Calculated properties

Calculations on an Y-for-Hf substitution in monoclinic hafnium(IV) oxide (P21/c, #14) (charge +1, spin 1, about C1 symmetry, nucleus: O with 3 Hf at 2.05 to 2.16 Å, 2.67 Å from the atom with the most spin) with PBEsol on HSE06 geometries (remark: a lower, rearranged state exists) yield an isotropic hyperfine interaction with the oxygen-17 nucleus of -3.02 MHz, an electron–nuclear dipolar coupling constant T for ¹⁷O (A∥ = A_iso + 2T) of -5.72 MHz, an electric quadrupole interaction constant eQV_zz/h of O-17 of 0.96 MHz and a local spin population from Voronoi analysis of 0.083 electrons.